With r2SCAN, we obtain for Bi2Ta3S6 (bismuth tantalum sulfide) in P63/mcm a unscreened plasma energy of free electrons of 2.53 eV, a lowest plasmon of 20.12 eV, a sunlight absorbed by an opaque piece of 63 %, a daylight through a 10 nm film of 44 %, a width of hyperbolic range of 0.00 eV and a mean interband ε2 from 800 to 2500 nm of 7.8.
Calculations on MoRhPt in I4mm with r2SCAN yield a unscreened plasma energy of free electrons of 6.85 eV, a least unscreened plasma energy over polarisations of 4.30 eV, a plasmonic quality −ε1/ε2 at 633 nm of 0.37, a sunlight absorbed by an opaque piece of 27 %, a daylight through a 10 nm film of 11 % and a width of hyperbolic range of 0.00 eV.
Calculations on ZrTi7N8 (zirconium titanium nitride) in Fm-3m with r2SCAN yield a mean Bader basin volume (Zr) of 10.3 Å³, a mean Bader basin volume (Ti) of 7.9 Å³ and a mean Bader basin volume (N) of 11.5 Å³.
Calculations on CaPb2SnCl8 (calcium lead tin chloride) in P2/m with r²SCAN+rVV10 yield a mean Bader charge (Ca) of 1.61 e, a mean Bader charge (Pb) of 1.36 e, a mean Bader charge (Sn) of 1.38 e and a mean Bader charge (Cl) of -0.71 e.
Calculations on KPrF4 in Pnma with r2SCAN yield a hole mass (along b) of 16 m_e, a hole mass (along a) of 23 m_e and a hole mass (along c) of 25 m_e.
Calculations on Ni2IrSi (nickel iridium silicide) in P4/mmm with r2SCAN yield an absorption of a small sphere in water (400 to 700 nm) of 12 μm²/μm³ and an absorption of a small sphere in water (700 to 1350 nm) of 3.0 μm²/μm³.
With HSE06, we obtain for RbCr3Se3 in P63/m a calculated least direct gap of 1.66 eV.
With r²SCAN+rVV10, we obtain for SrThP2S8 in P42/mbc a hole mass (in the ab plane) of 3.0 m_e and a hole mass (along c) of 3.2 m_e.
Calculations on C16H16N2OS in P-1 with HSE06 yield a calculated least direct gap of 3.42 eV and a calculated band gap with spin-orbit coupling of 3.28 eV.
Calculations on Y6BiAs2Te3 in C2/m with r²SCAN+rVV10 yield a reflectance (450 nm) of 32 %, a reflectance (550 nm) of 27 %, a reflectance (633 nm) of 26 % and a reflectance (650 nm) of 26 %.
With r²SCAN+rVV10, we obtain for phenanthrene (C14H10) an elastic constant (C11) of 13.1 GPa, an elastic constant (C12) of 11.5 GPa, an elastic constant (C13) of 6.3 GPa, an elastic constant (C22) of 13.7 GPa, an elastic constant (C23) of 5.6 GPa and an elastic constant (C33) of 24.4 GPa.
Calculations on YbY2RhPd2Pb3 in Amm2 with r2SCAN yield an energy of formation of -0.78 eV/atom.